- Cu2O (copper(I) oxide) (Pn-3m), ε_[111] = -1.5%, uniaxial: MACE-MPA-0+D3(BJ) (machine-learned potential) minimum optical phonon frequency ω_min at the Γ point (imaginary modes negative) 49.67 cm-1
- GaSc4InN6 (C2/m): GGA-PBEsol ΔE_f -1.3 eV atom⁻¹
- WReSe4 (Pm): optB88-vdW ΔE_f -0.4 eV atom⁻¹
- HfZrSe4 (I41/a): GGA-PBEsol ΔE_f -1.1 eV atom⁻¹
- NbWTi2O8 (Imm2): revPBE (remark: doubtful: it includes the strain energy of another functional's geometry) ΔE_f -2.4 eV atom⁻¹
- SnGeSi2O8 (P1), (001) in-plane biaxial strain of +1%, no out-of-plane cell relaxation: DFT-LDA calculated bandgap 2.9 eV
- Ga2BSb3 (P3m1), at 1.5 GPa: r²SCAN+D4 calculated bandgap 0.0 eV
- Ti2ZrTa2Si5 (R3m): PET-OMAD-S (machine-learned potential) minimum optical phonon frequency ω_min at the Γ point (imaginary modes negative) 81.44 cm-1